Q: What does G₀W₀@r2SCAN give for chalcopyrite cadmium germanium arsenide in I-42d, no. 122 (start: r²SCAN, carriers: holes)?
A: The minimum directional hole effective mass (G₀W₀) is 0.10 m₀, the hole mass m_h at the G_0W_0 level (max. over directions) is 0.35 m₀, the assured hole density-of-states effective mass (G0W0) is 0.21 m₀, the hole Fermi-surface complexity factor from one-shot GW is 1.1 and the assured hole complexity factor (G0W0) is 1.1.

Q: What does G₀W₀@r2SCAN give for silicon carbide (SiC) in Pnnm, no. 58 (start: r²SCAN, carriers: holes)?
A: The minimum directional hole effective mass (G₀W₀) is 0.81 m₀, the hole mass m_h at the G_0W_0 level (max. over directions) is 1.80 m₀, the assured hole density-of-states effective mass (G0W0) is 1.80 m₀, the hole Fermi-surface complexity factor from one-shot GW is 1.9 and the assured hole complexity factor (G0W0) is 1.9.

Q: What does G₀W₀@r2SCAN give for Cd1 In1 Sb1 Te1 in R3m, no. 160 (start: r²SCAN, carriers: holes)?
A: The minimum directional hole effective mass (G₀W₀) is 0.17 m₀, the hole mass m_h at the G_0W_0 level (max. over directions) is 0.87 m₀, the assured hole density-of-states effective mass (G0W0) is 0.27 m₀, the hole Fermi-surface complexity factor from one-shot GW is 1.2 and the assured hole complexity factor (G0W0) is 1.2.

Q: What does G₀W₀@r2SCAN give for Ge3 Hf1 O8 in C2/m, no. 12 (start: r²SCAN, carriers: holes)?
A: The minimum directional hole effective mass (G₀W₀) is 1.48 m₀, the hole mass m_h at the G_0W_0 level (max. over directions) is 2.19 m₀, the assured hole density-of-states effective mass (G0W0) is 1.77 m₀, the hole Fermi-surface complexity factor from one-shot GW is 1.0 and the assured hole complexity factor (G0W0) is 1.0.

Task: estimate the G₀W₀@r2SCAN result for Bi1 Mg2 S8 Sc3 in R-3m, no. 166 (start: r²SCAN, carriers: holes).
Answer: minimum directional hole effective mass (G₀W₀) 0.37 m₀, hole mass m_h at the G_0W_0 level (max. over directions) 3.02 m₀, assured hole density-of-states effective mass (G0W0) 3.42 m₀, hole Fermi-surface complexity factor from one-shot GW 10.3 and assured hole complexity factor (G0W0) 8.3

Task: estimate the G₀W₀@r2SCAN result for Bi1 Mg1 S8 Sc3 Zn1 in R3m, no. 160 (start: r²SCAN, carriers: holes).
Answer: minimum directional hole effective mass (G₀W₀) 0.43 m₀, hole mass m_h at the G_0W_0 level (max. over directions) 2.04 m₀, assured hole density-of-states effective mass (G0W0) 4.49 m₀, hole Fermi-surface complexity factor from one-shot GW 11.1 and assured hole complexity factor (G0W0) 11.1

Q: What does G₀W₀@r2SCAN give for α-PbO2-type germania (start: r²SCAN, carriers: holes)?
A: The minimum directional hole effective mass (G₀W₀) is 0.74 m₀, the hole mass m_h at the G_0W_0 level (max. over directions) is 11.97 m₀, the assured hole density-of-states effective mass (G0W0) is 2.97 m₀, the hole Fermi-surface complexity factor from one-shot GW is 3.0 and the assured hole complexity factor (G0W0) is 2.8.

Task: estimate the G₀W₀@HSE06 result for Hf1 O6 Ra2 Ti1 in Fm-3m, no. 225 (start: HSE06, carriers: holes).
Answer: minimum directional hole effective mass (G₀W₀) 1.37 m₀, hole mass m_h at the G_0W_0 level (max. over directions) 1.37 m₀, assured hole density-of-states effective mass (G0W0) 1.93 m₀, hole Fermi-surface complexity factor from one-shot GW 1.7 and assured hole complexity factor (G0W0) 1.7